DFT results

At the the RPA on formation and cohesion (on r²SCAN's orbitals) level, ScHfPt6 in P4/mmm shows a cohesive energy E_coh from ACFDT-RPA of 6.60 eV per atom and an energy of formation from the elements within the RPA of -1.13 eV per atom.

At the the RPA on formation and cohesion (on r²SCAN's orbitals) level, Ba2MoO4 in I4/mmm shows a cohesive energy E_coh from ACFDT-RPA of 5.48 eV per atom and an energy of formation from the elements within the RPA of -2.66 eV per atom.

According to the RPA on formation and cohesion (on r²SCAN's orbitals), TiPt6In in Fm-3m has a cohesive energy E_coh from ACFDT-RPA of 5.73 eV per atom.

At the the RPA on formation and cohesion (on r²SCAN's orbitals) level, TiN shows a cohesive energy E_coh from ACFDT-RPA of 6.45 eV per atom. In experiments on TiN (Fm-3m), the cohesive energy is 305 kcal/mol, or 6.61 eV per atom.

At the the RPA on formation and cohesion (on r²SCAN's orbitals) level, GaP shows a cohesive energy E_coh from ACFDT-RPA of 3.56 eV per atom and an energy of formation from the elements within the RPA of -0.53 eV per atom. In the lab, GaP (F-43m) shows a cohesive energy of 697 kJ/mol (heats of formation) and a formation enthalpy of -24.4 kcal/mol (sphalerite, 298 K, dissociation pressure).

At the the RPA on formation and cohesion (on r²SCAN's orbitals) level, TaAs in I41md shows a cohesive energy E_coh from ACFDT-RPA of 6.08 eV per atom.

At the the RPA on formation and cohesion (on r²SCAN's orbitals) level, ScZn2 in P63/mmc shows a cohesive energy E_coh from ACFDT-RPA of 2.38 eV per atom and an energy of formation from the elements within the RPA of -0.33 eV per atom.

According to the RPA on formation and cohesion (on r²SCAN's orbitals), MgF2 in Pbcn has a cohesive energy E_coh from ACFDT-RPA of 4.76 eV per atom and an energy of formation from the elements within the RPA of -3.82 eV per atom. Experimentally, MgF2 (P42/mnm) has a cohesive energy of 5.08 eV per atom. Experimentally, MgF2 (sellaite, P42/mnm) has a formation enthalpy of -1124.2 kJ/mol (298.15 K).

According to the RPA on formation and cohesion (on r²SCAN's orbitals), naquite (FeSi) has a cohesive energy E_coh from ACFDT-RPA of 4.63 eV per atom and an energy of formation from the elements within the RPA of -0.29 eV per atom. Experiment gives it a formation enthalpy of -19.2 kcal/mol (FeSi type).

According to the RPA on formation and cohesion (on r²SCAN's orbitals), stannite Ag2CdGeSe4 in I-42m has a cohesive energy E_coh from ACFDT-RPA of 2.83 eV per atom and an energy of formation from the elements within the RPA of -0.35 eV per atom.

According to the RPA on formation and cohesion (on r²SCAN's orbitals), Mg3MoO6 in R3 has a cohesive energy E_coh from ACFDT-RPA of 5.12 eV per atom and an energy of formation from the elements within the RPA of -2.61 eV per atom.

According to the RPA on formation and cohesion (on r²SCAN's orbitals), NiAs-type RhBi in P63/mmc has a cohesive energy E_coh from ACFDT-RPA of 4.30 eV per atom and an energy of formation from the elements within the RPA of -0.22 eV per atom.

At the the RPA on formation and cohesion (on r²SCAN's orbitals) level, MnB4 in Pnnm shows a cohesive energy E_coh from ACFDT-RPA of 5.18 eV per atom.

At the the RPA on formation and cohesion (on r²SCAN's orbitals) level, InSe in I4/mmm shows a cohesive energy E_coh from ACFDT-RPA of 2.99 eV per atom.

According to the RPA on formation and cohesion (on r²SCAN's orbitals), cubic Ca2Sn has a cohesive energy E_coh from ACFDT-RPA of 2.84 eV per atom.

At the the RPA on formation and cohesion (on r²SCAN's orbitals) level, Sr4NiRuO8 in Cmmm shows a cohesive energy E_coh from ACFDT-RPA of 4.90 eV per atom and an energy of formation from the elements within the RPA of -2.28 eV per atom.